Computed values

Li$_2$IrGa$_6$As$_7$ in C2 was studied in r2SCAN+rVV10, where its net magnetization equals 0.00 μB per atom.
Within r2SCAN+rVV10, ordered Cd$_{0.5}$Zn$_{0.5}$SnN$_2$ in Pc is found to have an average volume per atom of 14.4 Å3/atom.